Computed values

ordered Sc$_{0.2}$In$_{0.6}$Al$_{0.2}$N (#44) | DFT-r2SCAN | mean atomic volume: 14 Å³/atom
In$_{2}$PBi (#122) | PET-OMat-S+D3(BJ) (machine-learned potential) | formation enthalpy: 0.0 eV per atom
NpOS (#129), V$_{\mathrm{Np}}^{0}$ center, 24-atom cell | DFT-HSE06 | cell spin magnetic moment: 17.09 μB | maximum site-projected spin moment: 2.527 μB
GaAl$_{2}$N$_{2}$P (#1), V$_{\mathrm{Al}}^{0}$ center (site 2 of 4), 24-atom cell, from the pure elements | DFT-PBEsol | energy of formation: 3.2 eV
Na$_{2}$NiSnO$_{4}$ (#10), Na$_{\mathrm{Ni}}^{0}$ center, 32-atom cell | DFT-r2SCAN | avg. 1NN radial relaxation around the defect (+ outward, − inward): 0.149 Å | largest displacement of a host atom: 0.173 Å
SrAl (#166) | PET-OMAD-S (machine-learned potential) | formation enthalpy: -0.2 eV per atom
ordered Mg$_{0.75}$Cd$_{0.125}$Zn$_{0.125}$O (#12), N$_{\mathrm{O}}$ center (site 3 of 4), 12.5% N | DSH | computed energy gap between occupied and unoccupied states: 1.528 eV | cell spin magnetic moment: 1 μB | maximum site-projected spin moment: 0.824 μB
stannite-type Cu$_{2}$HgSiTe$_{4}$, (100) surface plane, 12.2 Å film | HSE12 | ionization energy: 5.1 eV
B$_{6}$C (#166), Ga$_{\mathrm{C}}$ center, 25% Ga | r²SCAN+SOC (remark: doubtful: the average over energy may be far from the value at the Fermi level itself, and can even change the other way) | D(E) averaged from about 0.4 eV below to about 0.4 eV above E$_{F}$: 0.131 states/eV per atom
Sc$_{3}$Pt$_{2}$Al (#71), (100) surface plane, 7.1 Å film | DFT (LDA) | D(E) averaged from about 0.2 eV below to about 0.2 eV above E$_{F}$: 0.744 states/eV per atom
Li2AgAsS4 (I-42m) | r²SCAN+rVV10 | formation enthalpy: -0.7 eV per atom
ordered In$_{0.25}$Ga$_{0.75}$Se, V$_{\mathrm{In}}^{0}$ center in a sheet, 32-atom cell | DFT-r2SCAN (remark: doubtful) | ionization energy: 6.0 eV
alpha-polonium, (311) surface plane, 7.0 Å film | r²SCAN+D3(BJ) | vacuum work function: 4.8 eV
Sr$_{2}$FeRuO$_{6}$ (#225) | r²SCAN-L | magnetization M: 0.7 μB per atom
Sc$_{5}$CoGa$_{4}$ (#123) | DFT-r2SCAN | D(E) averaged from about 0.2 eV below to about 0.2 eV above E$_{F}$: 0.370 states/eV per atom | spin polarization near the Fermi level: 18.95 % | maximum site-projected spin moment: 1.480 μB
Ta$_{2}$MnCo (#123), V$_{\mathrm{Mn}}^{0}$ center, 32-atom cell | PBEsol+DMFT | max. long-lived d moment (PM state): 0.828 μB | largest instantaneous d-shell moment m$_{inst}$: 1.818 μB